## Ag3Zn2Cl10 in R-3
r2SCAN+rVV10 results
net spin moment: 0.20 μB/atom

## tetragonal Rb<sub>2</sub>AgMnCl<sub>6</sub> in I4/mmm
PBE results
ΔE<sub>f</sub>: -1.35 eV per atom